Formula  Symmetry  Case  Method  Remark  Result  measured
Ge1 Se1 Sn4 Te4  I4mm  -  GGA-PBE  -  formation energy -0.3 eV atom⁻¹  -
Cu3Au-type Ag3Au  -  -  revPBE  doubtful  average Fermi velocity 10.80 10⁵ m/s  -
Pb5 S2 Se2 Te1  I-4m2  0.5 GPa  GGA-PBEsol  -  calculated band gap 0.0 eV  -
PdNb2S3Se3  -  sheet, +2.4% biaxial strain in its plane  r²SCAN  -  average nearest-neighbor distance ⟨d_NN⟩ 2.461 angstrom; z_max − z_min of the atomic positions 3.414 angstrom; minimum first-shell distance around Se 2.473 angstrom; maximum distance from Se to its first-shell neighbors 3.419 angstrom  -
C12 Li1 Zn1  P6/mmm  -  GGA-PBEsol  doubtful: it includes the strain energy of another functional's geometry  formation energy 0.2 eV atom⁻¹  -
B3 In2 N5  C2  -  GGA-PBE  doubtful: it includes the strain energy of another functional's geometry  formation energy -0.3 eV atom⁻¹  -
Hf1 Ir4 Sc1  F-43m  -  GGA-PBEsol  -  cell volume per atom 16 Å³/atom  -
PbSiCSn  P3m1  -  r²SCAN+rVV10  -  density of states within about 0.2 eV of the Fermi energy 0.281 states/eV per atom  -
Ni1 Pt1  P2  -  GGA-PBE  -  minimum first-shell distance around Ni 2.608 angstrom; maximum distance from Ni to its first-shell neighbors 2.767 angstrom  -
Mn2 O8 Ti1 V2  P21/c  -  r²SCAN  -  highest spin moment of any atom 4.400 μ_B  -
S1 Sc4 Se1 Te4  C2/m  -  r²SCAN  -  calculated band gap 0.0 eV  -
C2 Co3 Mg2 Ni3  Pmmm  -  MACE-MPA-0 (machine-learned potential)  -  cell volume per atom 11 Å³/atom  -
Br2 Ni2 O1 S1  Pmm2  4.5 GPa  rev-vdW-DF2  -  magnetic moment per atom 0.1 μ_B/atom  -
Ge1 Ti1  F-43m  -  PET-MAD-S 1.6 (machine-learned potential)  -  cell volume per atom 25 Å³/atom  -
Co2 Fe2 Ni3 Pd1  Pmm2  (001) biaxial strain, ε_∥ = +3%, ε_⊥ = 0  GGA-PBEsol  -  density of states within about 0.2 eV of the Fermi energy 0.792 states/eV per atom; spin polarisation near the Fermi level -59.87 %; highest spin moment of any atom 2.979 μ_B; mean biaxial stress (tension positive) 12.23 GPa  -
cubic lanthanum aluminate  Pm-3m  -  GGA-PBEsol  -  calculated band gap 3.4 eV  LaAlO3 (amorphous): band gap = 5.6 eV